Formula  Case  Theory  Result
gaseous Mn(CF3)(CO)5⁺  doublet, cation of: pentacarbonyl(trifluoromethyl)manganese  ωB97X-D3(BJ)  shortest center-to-ligand Mn-C distance 1.956 Å; longest Mn(center)–C(ligand) distance 2.060 Å; minimum C-Mn-C angle 84 deg; widest C–Mn–C angle 176 deg
gaseous MnCp(CO)2(CNMe)⁺  doublet, cation of: dicarbonyl(cyclopentadienyl)(methyl isocyanide)manganese  ωB97X-D3(BJ)  shortest center-to-ligand Mn-C distance 1.878 Å; longest Mn(center)–C(ligand) distance 2.161 Å; minimum C-Mn-C angle 87 deg; widest C–Mn–C angle 94 deg; minimum C–Mn–Cp angle 123 deg; largest C–Mn–Cg angle (Cg = Cp ring centroid) 126 deg